With r2SCAN meta-GGA, we obtain for Pb2SnSTe2 (11-20) (space group P-3m1) (6.6 Å thick film) a work function φ of 4.24 eV.